When ScAg4 [I4/m] (r2SCAN structure) is calculated with r²SCAN + Boltzmann transport with a constant mean free path (remark: not checked against measurements), the orbital magnetoresistance with the field perpendicular to the current (three-axis average, field × mean free path = 100 T nm) is 1.2 %, the orbital magnetoresistance with the field perpendicular to the current (three-axis average, field × mean free path = 1000 T nm) is 31 %, the ordinary (orbital) longitudinal magnetoresistance averaged over three axes at a field–mean-free-path product of 100 T nm is 0.74 % and the ordinary (orbital) longitudinal magnetoresistance averaged over three axes at a field–mean-free-path product of 1000 T nm is 16 %.